Computed values

- BaSrZr2O6 (No. 44): DFT-PBEsol average distance from Ba to its 5 nearest neighbors 2.770 angstrom
- Ba3SrSn4O12 (No. 25): DFT-PBEsol average distance from Ba to its 5 nearest neighbors 2.788 angstrom